CuAl2 in I4/mcm, #140, Cu antisite on the Al site; PBEsol + dilute-defect thermodynamics with r2SCAN vibrations (remark: not checked against measurements); base-10 logarithm of the equilibrium number of defects per lattice site at 400 °C in the stoichiometric compound -4.7; log10 of the equilibrium defect concentration per lattice site at 400 °C with 0.2 at.% excess Al -6.8; log10 of the equilibrium defect concentration per lattice site at 400 °C with 0.2 at.% excess Cu -2.7
amorphous In-Ga-Zn oxide (In:Ga:Zn = 5:1:3), In atom (bonded to 5 O and 1 H; to 6 O without the defect; 2.33 Å from the defect) at an O vacancy holding one H (charge +1; as H on metal; the missing O was bonded to 2 In and 2 Zn; nearest metals Zn at 1.7 Å, In at 2.5 Å, In at 2.7 Å, Zn at 2.8 Å and Ga at 3.1 Å); HSE06 on r2SCAN geometries (remark: such values missed their lab check, which had only other elements; a learned potential made the glass; includes a lasting rearrangement of the glass; the sign means little, as η is near 1); ¹¹⁵In nuclear quadrupole coupling constant (C_Q) -225 MHz